A neutral Ge-site vacancy (V_Ge) (4-fold site) in Ba2Pd4AuGe3 in No. 115 (30-atom cell, from the pure elements) was studied in HSE (remark: doubtful: it includes the strain energy of another functional's geometry), where its defect formation enthalpy ΔHf equals 0.2 eV.

A neutral Sc vacancy (site 3 of 3) in Sc5ZrSb6 in C2/m (48-atom cell, from the pure elements) was studied in r²SCAN+D3(BJ)-ATM, where its defect formation enthalpy ΔHf equals 3.2 eV.